{"compound": "CdGeI4", "space_group": "P2/m", "method": "vdW-DF3-opt2", "ΔH_mix relative to GeI₂ (R3̄m) and CdI₂ (R3̄m) [meV atom⁻¹]": 3.938}